DFT results

Crystal & Symmetry & Case & Method & Remark & Result \\
\hline
monoclinic AgAu$_5$Pd$_6$ & P2/m & (001) face, 20.6 Å film & optPBE-vdW & - & work function 5.48 eV \\
hexagonal InCuLa & P-62m & (10-10) face, 12.9 Å film & AM05 & - & work function 2.15 eV \\
rhombohedral Al$_6$GaP$_6$As & R3m & neutral phosphorus vacancy defect (Vac$_{\mathrm{P}}$) (site 2 of 6), 42-atom cell & SOGGA & doubtful & net spin moment of the cell 0.374 μB; largest spin moment on one atom 0.042 μB \\
ZrVS2Se2 & P2/m & sheet, 2 layers & DFT-LDA & - & net moment 0.16 μB/atom \\
Y2Pt2Sn & P4/mbm & (100) surface, 3.8 Å film & N12 & doubtful & density of states within about 0.2 eV of the Fermi level 0.599 states/eV per atom \\
chalcopyrite copper aluminum selenide & - & palladium substitutional on copper (Pd$_{\mathrm{Cu}}$), 1 in 16 & r2SCAN+rVV10 & - & net spin moment of the cell 1 μB; largest spin moment on one atom 0.491 μB \\
rhombohedral AuBa$_3$ & R-3m & (11-20) face, 9.2 Å film & r2SCAN+D4+SOC & - & surface energy 0.45 J/m2 \\
Ta2VFe & P4/mmm & - & DFT (r2SCAN) & - & net moment 0.07 μB/atom \\
iron tetraphosphide (FeP$_4$) & - & slab cut parallel to the (110) plane, about 9 Å thick, with As for the outermost P & HSE12 & - & ionization energy 5.61 eV \\
LiBaOH & P4/nmm & Zn substituting for Li, 1 in 8 & AK13 & - & net spin moment of the cell 1 μB; largest spin moment on one atom 0.274 μB \\
monoclinic CuNiZr$_2$ & P2$_1$/m & (100) face, 9.9 Å film & HSEsol+SOC & - & density of states within about 0.2 eV of the Fermi level 0.649 states/eV per atom \\
tetragonal Mn$_2$YSi$_2$ & I4/mmm & chromium substitutional on manganese (Cr$_{\mathrm{Mn}}$), 1 in 10 & SCAN+rVV10 & - & density of states within about 0.4 eV of the Fermi level 0.517 states/eV per atom; spin polarisation near the Fermi level -29.93 %; net spin moment of the cell 21.44 μB; largest spin moment on one atom 2.410 μB \\
tetragonal CuAu & I4$_1$/amd & (001) face, 12.0 Å film & DFT (r2SCAN) & - & theoretical band gap 0.00 eV \\
trigonal GaCo$_2$Ge$_2$ & P-3m1 & (0001) face, 14.1 Å film & DFT (PBEsol) & - & work function 4.73 eV \\
tetragonal PtIrW$_2$ & P4/mmm & - & DFT (PBEsol) & - & elastic Debye temperature 403.4 K \\
monoclinic Al$_3$In$_5$As$_8$ & Cm & germanium substitutional on aluminum (Ge$_{\mathrm{Al}}$) (site 2 of 3), 1 in 6 & DFT (r2SCAN) & - & theoretical gap between filled and empty levels 0.000 eV; theoretical widest gap near the Fermi level 0.222 eV \\
tetragonal Cd$_2$GeSiP$_4$ & I-4 & sulfur substitutional on phosphorus (S$_{\mathrm{P}}$), 1 in 20 & DFT (PBEsol) & - & substitution energy 0.17 eV \\
orthorhombic Zr$_3$CP & Cmcm & (100) face, 6.9 Å film & DFT (PBEsol) & - & density of states within about 0.2 eV of the Fermi level 0.833 states/eV per atom \\
orthorhombic CuSrO$_2$ & - & rubidium substitutional on strontium (Rb$_{\mathrm{Sr}}$), 25% Rb & DFT (r2SCAN) & - & density of states within about 0.4 eV of the Fermi level 0.178 states/eV per atom \\
tetragonal RhWV$_2$ & P4/mmm & (110) face, 4.3 Å film & r2SCAN+SOC & doubtful: it includes the strain energy of another functional's geometry & surface energy 2.60 J/m2 \\
rhombohedral TlKO$_2$ & R-3m & (11-20) face, 8.6 Å film & DFT-LDA & doubtful: it includes the strain energy of another functional's geometry & surface energy 0.83 J/m2 \\
Ni2AgCuIn2 & P3m1 & - & DFT (PBEsol) & - & density of states within about 0.2 eV of the Fermi level 0.479 states/eV per atom; shear modulus (Hill average) 23.08 GPa; Young's modulus (Hill average) 65.45 GPa; elastic constant C11 206.1 GPa; elastic constant C12 109.2 GPa; elastic constant C13 92.88 GPa \\
monoclinic Ca$_5$SrTe$_6$ & C2/m & selenium substitutional on tellurium (Se$_{\mathrm{Te}}$) (site 1 of 2), 1 in 18 & hybrid DFT (HSE06) & - & theoretical widest gap near the Fermi level 2.362 eV; theoretical gap between filled and empty levels 2.362 eV \\
orthorhombic Ga$_5$InP$_4$As$_2$ & C222 & silicon substitutional on arsenic (Si$_{\mathrm{As}}$), 1 in 4 & hybrid DFT (HSE06) & - & theoretical widest gap near the Fermi level 1.539 eV; theoretical gap between filled and empty levels 0.000 eV \\